formula, space group, system, functional, remark, result
unsupported (101) nanosheet comprising 6 cationic layers of t-HfO₂ (P42/nmc), -, "indexed on a 3.6 × 3.6 × 5.2 Å cell, with 2 H2O taken up on each face, doped with 2 La for Hf and 1 O vacancy per 45 Å² cell, dopants in the middle layers", r2SCAN+rVV10, not checked against measurements; the doped film is only metastable; sensitive to the arrangement of H, "mean change on doping in the bond vectors of cation layer 1, counted from the face with the higher vacuum level before doping 0.13 Å; mean change on doping in the bond vectors of cation layer 2, counted from the face with the higher vacuum level before doping 0.34 Å; mean change on doping in the bond vectors of cation layer 3, counted from the face with the higher vacuum level before doping 0.57 Å; mean change on doping in the bond vectors of cation layer 4, counted from the face with the higher vacuum level before doping 0.34 Å; mean change on doping in the bond vectors of cation layer 5, counted from the face with the higher vacuum level before doping 0.14 Å; mean change on doping in the bond vectors of cation layer 6, counted from the face with the higher vacuum level before doping 0.04 Å"
sinoite (N₂OSi₂), -, "N on the O site next to O on the N site (N_{O}–O_{N}), charge +1, spin 1/2, about C1 symmetry, nucleus: N with 3 Si at 1.70 to 1.74 Å, 2.68 Å from the atom with the most spin", r2SCAN on HSE06 geometries, -, quadrupolar coupling constant CQ for nitrogen-14 -1.89 MHz; ∫(ρ↑ − ρ↓) dV over the atom's Voronoi cell 0.063 electrons
Co, Fm-3m, "adsorbed atomic N on the (111) surface, unreconstructed, with the B step (close-packed, with a triangular microfacet), on the vicinal (332) surface with terraces 11.3 Å wide, one N per 7.3 Å of step, with N at the step, in an fcc hollow, bonded to 2 Co of the step's edge and 1 Co of the terrace", GGA-PBEsol, -, z − z(unrelaxed step edge) 1.02 Å; lateral offset from the unrelaxed step edge toward the lower terrace -0.61 Å; closest N-Co contact 1.74 Å
aqueous Al-O scission with H₃PO₄ as the etching species (Al(OH)F(H₂O)-OAl(OH)₂(H₂O) cluster for Al₂O₃), -, "3 further explicit waters, etchant at 1 mol/L, a path on which the metal first binds the new group", LC-ωPBE-D3(BJ)/SMD//B3LYP-D4, "this method missed its lab check; the metal has fewer neighbors than in many solids, so may react far more easily than its film; the metal may hold too few waters; ωB97M-V's barriers on metals are below measured ones; forms with a further bridge, which can be much lower, were left out", ΔG‡ at 25 °C (maximum rise in G from the reactants or any prior minimum) 60.4 kJ mol⁻¹; log10 of the reaction rate per bond in 1/s from the Eyring equation at 25 °C with 1 M etchant 2.2
CaF₂, "Fm-3m, No. 225", "Bi at the Ca position (Bi_{Ca}), with the pure elements as reservoirs", HSE, not checked against measurements, "defect formation energy ΔHD,q (q = -2, EF = EV) 22.72 eV; defect formation energy ΔHD,q (q = -3, EF = EV) 30.83 eV"
AlN₂Ti, "I4₁/amd, No. 141", "interstitial Cl (Clᵢ) diffusion, at rest Cl takes a site of N and pushes that atom out, at the highest saddle for diffusion within the (001) plane, Cl next to 2 Al and 4 N and 3 Ti, host N displaced off the lattice sites", r²SCAN, "rough, from a coarse k-mesh", relaxation volume 27.2 Å3
C interstitial near the nitrided SiO₂/4H-SiC interface on the polar faces, -, "5.9 Å into the 4H-SiC from interface 1, the Si face, (0001), of 4H-SiC against nitrided SiO2, bonded to 1 C + 2 Si at charge +2, bonded to 1 C + 3 Si at charge -2", TASK, one site in one model; its rebonding leaves an atom further out short of a bond; the same calculation in HSE06 missed its lab check, E(0/-1) − EV in terms of the 4H-SiC valence band edge 2.19 eV; E(-1/-2) − EV in terms of the 4H-SiC valence band edge 2.21 eV
(-111) facet of monoclinic HfO₂ hydroxylated to 2.3 terminal and 2.3 bridging OH sites per nm², -, "band of the antisymmetric Hf-O stretch of O bonded to four Hf (mixed with the symmetric Hf-O stretch of OH bonded to two Hf; Hf-O stretch of O bonded to C and Hf; one mode per cell) at the reacting site after the step O-H* + Hf(OMe)4 → O-Hf(OMe)3* + MeOH, 1.3 nm² cell", rev-vdW-DF2, "not checked against measurements; the product may have lower forms; less sure, as it couples to atoms that were held", per-cell infrared absorption intensity for light polarized normal to the surface 27 km/mol